First-principles data

According to WC, Zr3Pt3GeSi2 (Imm2) (remark: doubtful) has a conduction-band effective mass of 1.10 m₀.

At the r²SCAN level, rhombohedral ordered Zn0.2Cd0.8S0.4Se0.6 (R3m) shows a conduction-band effective mass of 0.12 m₀.

According to r²SCAN, rhombohedral AgYOSe (R-3m) has a conduction-band effective mass of 0.35 m₀.

At the mTASK level, Cs2Be2PAs (P-6m2) shows a conduction-band effective mass of 0.37 m₀.

At the DFT-LDA level, monoclinic YHSe2 (P2_1/m) shows a conduction-band effective mass of 0.76 m₀.

At the GGA-PBEsol level, NaScCu2Cl6 (R-3) (remark: doubtful) shows a conduction-band effective mass of 2.78 m₀.

According to HISS, rhombohedral Al3Y4N7 (R3m) has a conduction-band effective mass of 0.38 m₀.

At the r²SCAN level, Rb2YSbTe4 (P2/m) (remark: doubtful) shows a conduction-band effective mass of 0.23 m₀.

At the mBJ level, rhombohedral Sn3ZrS5Se3 (R3m) shows a conduction-band effective mass of 0.52 m₀.

At the r²SCAN level, SnGeS4 (P21) shows a conduction-band effective mass of 0.48 m₀.

At the rev-vdW-DF2 level, RbKAu2SeS (Amm2) shows a conduction-band effective mass of 0.40 m₀.

At the DFT-LDA level, orthorhombic calcium thioaluminate (Cccm) shows a conduction-band effective mass of 0.84 m₀.

According to GGA-PBEsol, rhombohedral BiSr2Cl (R-3m) has a conduction-band effective mass of 0.14 m₀.

According to GGA-PBEsol, monoclinic ordered InAs0.25P0.75 (Cm) has a conduction-band effective mass of 0.03 m₀.

At the GGA-PBEsol level, tetragonal Sc2Sr3O5Te (P4/mmm) shows a conduction-band effective mass of 0.46 m₀.

According to GGA-PBEsol, CsScTe2 (P63/mmc) has a conduction-band effective mass of 0.53 m₀.

At the r²SCAN level, cubic RhZrLiGe (F-43m) (remark: doubtful) shows a conduction-band effective mass of 4.96 m₀.

At the HSE level, tetragonal Al4NPSbAs (I-4) shows a conduction-band effective mass of 0.28 m₀.

According to r²SCAN, monoclinic Au2SrBa4S2O6 (C2/m) has a conduction-band effective mass of 0.57 m₀.

According to r²SCAN, tetragonal AlInZnSe4 (I-4) has a conduction-band effective mass of 0.18 m₀.

At the mBEEF level, BeCa2O3 (Imm2) shows a conduction-band effective mass of 0.82 m₀.

According to GGA-PBEsol, monoclinic BaLiBO3 (C2/m) has a conduction-band effective mass of 0.63 m₀.

At the DFT-LDA level, Sb4O4SeS (Pm) (remark: doubtful) shows a conduction-band effective mass of 0.42 m₀.

According to r²SCAN, MgCd2Zn5O8 (P3m1) has a conduction-band effective mass of 0.18 m₀.